First-principles data

We ran r²SCAN0 on O-site H (HO) (site 3 of 4) in BaTeO<sub>4</sub> in P2<sub>1</sub>/c, No. 14 (substitution level 1/32) and found that its calculated width of the largest electronic gap close to E<sub>F</sub> is 3.018 eV, its calculated E<sub>gap</sub> (HOMO-LUMO) is 3.018 eV, its net μ<sub>spin</sub> per cell is 1 μ_B and its maximum site-projected spin moment is 0.193 μ_B.